First-principles data

According to GGA-PBEsol, Mg$_{4}$Se$_{3}$Te (P3m1) has an elastic constant C13 of 32.78 GPa, an elastic constant C33 of 63.33 GPa, an elastic constant C44 of 12.16 GPa, a Poisson's ratio (Hill average) of 0.362, a longitudinal speed of sound in a polycrystal of 4.243 km/s and a transverse speed of sound in a polycrystal of 1.971 km/s.